DFT results

Task: estimate the PET-OMAD-S (machine-learned potential) result for MgYRh₄ (F4̄3m, #216) (remark: without LO-TO splitting).
Answer: highest-frequency Γ mode without LO–TO splitting 296 cm⁻¹

Task: estimate the MACE-MPA-0 (machine-learned potential) result for Al₃B₂N₄Sb (R3m, #160) (remark: without LO-TO splitting).
Answer: highest-frequency Γ mode without LO–TO splitting 1064 cm⁻¹

Task: estimate the GGA-PBEsol result for distrontium diphosphate (C2/m, #12) (+3.38% shear strain between [001] and [010]) (remark: without LO-TO splitting).
Answer: highest-frequency Γ mode without LO–TO splitting 1077 cm⁻¹

Q: What does BEEF-vdW give for chromous sulfide (P6₃/mmc, #194) (remark: not the ground state; without LO-TO splitting)?
A: The highest-frequency Γ mode without LO–TO splitting is 262 cm⁻¹.